DFT results

r2SCAN run on Ga2PAs [Pmn2_1] finished: incompressibility = 80 GPa
PBEsol run on InGaSb2 [Cm] finished: a-axis lattice constant = 7.732 Å, unit-cell parameter b = 4.463 Å, unit cell dimension c = 7.759 Å, density = 5.628 g/cm3, average nearest-neighbour interatomic distance = 2.693 Å, average distance from Sb to its 4 nearest neighbors = 2.739 Å
PBEsol run on Cd6S5Te [P3m1], neutral Cd vacancy (site 3 of 6), 36-atom cell, from the pure elements finished: formation energy E_f = 3.7 eV
PBEsol run on In3Al2P2As3 [R3m] finished: reciprocal of the direction-averaged inverse hole effective mass = 0.153 m_e, Voigt–Reuss–Hill shear modulus = 33.11 GPa, aggregate Young's modulus Y (VRH) = 85.14 GPa, c11 = 117.4 GPa, c12 = 44.18 GPa
PBEsol run on In4AlSb5 (11-20) [R3m], slab thickness = 4.6 Å finished: average nearest-neighbour interatomic distance = 2.739 Å, distance between the top and bottom atomic planes of the slab = 3.008 Å, shortest interatomic contact = 2.628 Å
MACE-MPA-0 (machine-learned potential) run on SnBiSbTe4 [R3m], neutral Bi vacancy, 28 atoms per supercell, pure elements as reference (remark: doubtful: it includes the strain energy of another functional's geometry) finished: formation energy E_f = 1.2 eV
LDA run on VSnS4 [P2/m], atomically thin sheet, 1-layer (remark: doubtful: the cell's symmetry or starting geometry may have kept it from a lower structure) finished: mean density of states in a window of roughly ±0.2 eV centred on EF = 0.469 states/eV per atom, spin polarisation near the Fermi level = 42.29 %
WC run on Heusler TiFe2Sn (110), slab thickness = 4.2 Å (remark: doubtful) finished: computed E_gap = 0.0 eV
PBEsol run on VNbN2 (11-20) [P-6m2], slab thickness = 7.1 Å finished: surface energy σ = 3.1 J/m^2
optB88-vdW run on SnSi3CGe3 [R3m], neutral Ge vacancy (site 3 of 3), 32-atom supercell finished: mean density of states in a window of roughly ±0.4 eV centred on EF = 0.101 states/eV per atom
PBE+D3(BJ) run on ZrS2 (zirconium disulphide) [P-3m1], neutral S vacancy, -4.5% biaxial (0001) strain, 27-atom supercell, S-rich conditions finished: formation energy E_f = 3.2 eV
WC run on HfSiO4 (hafnium(IV) silicate) [P-42_1m], (100) surface plane, slab thickness = 9.0 Å finished: computed E_gap = 4.7 eV [observed: bulk HfSiO4 (amorphous): band gap 6.0 eV]